DFT results

| Formula | Space group | Theory | Result |
|---|---|---|---|
| SrIn2Sn6 | Cmmm | DFT-r2SCAN | nearest neighbours (Sn–Sn) 2.92 Å; nearest neighbours (In–In) 3.30 Å; nearest neighbours (Sr–Sr) 3.30 Å |
| Rh2Ga9 | Pc | DFT-r2SCAN | unscreened plasma energy of free electrons 2.98 eV; least unscreened plasma energy over polarisations 2.47 eV; lowest plasmon 14.96 eV; sunlight absorbed by an opaque piece 38 %; daylight through a 10 nm film 12 %; width of hyperbolic range 0.00 eV |
| SbNS2Cl8 | P21/c | r2SCAN+rVV10 | formation energy -0.56 eV per atom |
| BaAg6Te4 (barium silver telluride) | Cm | r2SCAN+rVV10 | electron mass (along b) 0.080 m_e; electron mass (at 6° from the normal to the bc plane) 0.10 m_e; electron mass (at 6° from c) 0.21 m_e |